{"formula": "SrLaAgSe₃ (100)", "sg": "P2₁/m, No. 11", "case": "7.6 Å film", "xc": "hybrid DFT (HSE06)", "surface energy [J/m2]": 0.7}
{"formula": "Hg3STe2", "sg": "Cmc21", "xc": "SG4", "remark": "doubtful: it includes the strain energy of another functional's geometry", "formation energy [eV/atom]": -0.1}